DFT results

compound	space group	case	method	remark	calculated VBM–CBM gap [eV]
tetragonal molybdenum hydride (Mo₂H)	I4₁/amd	at the lattice parameters of V₂H	PBEsol+DMFT	-	0.00
monoclinic Pb5 S2 Se4 Sn1	C2/m	-	HISS	-	0.55
trigonal As2 B3 Sb1	P3m1	biaxially strained by -2.25% in the (10-10) plane	HSE	-	1.05
trigonal scandium hafnium tin nitride (Sc₃HfSn₂N₂)	P3m1	-	HSE	-	0.00
monoclinic TiZnGa₂ intermetallic	C2/m	-	PBEsol+DMFT	-	0.00
Ti3Zn2Ga	P4/mmm	-0.75% biaxial strain in the (001) plane	HSE	-	0.00
monoclinic Ag2 Ba1 S2 Si1 Te2	C2	-	LDA	-	0.36
orthorhombic V₂Al intermetallic	Cmcm	biaxially strained by +1% in the (010) plane	HSE	-	0.00
HgNi	Pm-3m	-1.5% biaxial strain in the (001) plane	LDA	-	0.00
Sr2Ca2Ru4SiGe3	I4mm	-	GGA-PBEsol	-	0.00
rhombohedral Cd3 S1 Se4 Sn2	R3m	-	HISS	doubtful	0.55
monoclinic C1 N2 Ta2 W1	Pm	-	HSE	-	0.00
GeSiC2	P-6m2	at 1.5 GPa	LDA	-	1.37
orthorhombic scandium aluminum nitride (Sc₂AlN₃)	Immm	-1.5% uniaxial deformation along [001]	GGA-PBEsol	-	0.36
rhombohedral Ga3 In2 P4 Sb1	R3m	biaxially strained by -0.8% in the (0001) plane	r²SCAN	-	0.00
orthorhombic indium aluminum arsenide (In₃AlAs₄)	Amm2	-	HSE	-	0.88
Rb4HCl3	Cmmm	at 2 GPa	HSE	-	5.07
monoclinic C1 Ge5	P2₁	+4.5% uniaxial deformation along [010]	MS-B86bl	-	0.00
monoclinic Ga1 In1 S1 Te1	Pm	biaxially strained by -2% in the (001) plane	HSE	-	1.11
monoclinic cesium lithium silver fluoride (Cs₂LiAg₃F₆)	C2	-	BLYP	-	1.45
monoclinic magnesium cadmium mercury telluride (Mg₂CdHgTe₄)	Pm	-	DD-r²SCANH	-	1.82
tetragonal cesium sodium magnesium phosphide (CsNaMg₂P₂)	P4mm	-	AM05	-	1.17
tetragonal F1 K2 O3 Sb1	I4mm	-	HSE	doubtful	2.85
monoclinic S2 Se2 Sn1 V1	Pm	pressurized to 6 GPa	LDA	-	0.00
tetragonal In4 N1 P3	P-4m2	-	evGW@r²SCAN	-	0.40
trigonal La1 O6 Po1 Rh1	P312	-	HSE	-	2.13
monoclinic Br1 Fr1 I2 K2	Cm	-	r²SCAN0	-	5.58
monoclinic calcium magnesium selenide (CaMg₅Se₆)	C2/m	biaxially strained by -0.5% in the (100) plane	r²SCAN	-	2.84
rhombohedral cesium indium bromide (CsInBr₂)	R-3m	-	B1WC	-	3.32
trigonal As4 Ga3 In3 P2	P3m1	-	HSE	-	0.74
monoclinic Cd1 Cu2 S1 Sn1 Te3	Cm	pressurized to 2 GPa	HISS+SOC	-	1.10
monoclinic Ba3 Br2 H6 Sr1	Cm	-	evGW0@r²SCAN	-	4.13